{"formula": "Cu4F12KLi3", "sg": "No. 12", "xc": "r²SCAN+U", "mean Bader basin volume (K) [Å³]": 15.5, "mean Bader basin volume (Li) [Å³]": 3.4, "mean Bader basin volume (Cu) [Å³]": 8.8, "mean Bader basin volume (F) [Å³]": 13.2}
{"formula": "AlCl3 (aluminum trichloride)", "sg": "No. 12", "xc": "r²SCAN+rVV10", "mean Bader basin volume (Al) [Å³]": 4.1, "mean Bader basin volume (Cl) [Å³]": 28.0}
{"formula": "Sc4AuInC2", "sg": "P-6m2", "xc": "DFT (r2SCAN)", "mean Bader basin volume (Sc) [Å³]": 10.8, "mean Bader basin volume (Au) [Å³]": 28.1, "mean Bader basin volume (In) [Å³]": 33.9, "mean Bader basin volume (C) [Å³]": 18.0}
{"formula": "NiSc3I3", "sg": "P21/m", "xc": "r²SCAN+rVV10", "mean Bader basin volume (Ni) [Å³]": 26.8, "mean Bader basin volume (Sc) [Å³]": 12.7, "mean Bader basin volume (I) [Å³]": 42.8}